* chd adsorbed on Ru(0001) precovered with 1.9 (Cp) per nm², 1.59 nm² cell, chd: 1,3-cyclohexadiene: rev-vdW-DF2 (remark: this method missed its lab check on clean surfaces) chemisorption or physisorption energy (negative if bound) -2.06 eV
* Rh(C2H4)2(acac) adsorbed on Rh(211) precovered with 1.7 acac per nm², 1.78 nm² cell, acac: acetylacetonate: RPBE//rev-vdW-DF2 (remark: the same calculation in rev-vdW-DF2 missed its lab check on clean surfaces) chemisorption or physisorption energy (negative if bound) 1.83 eV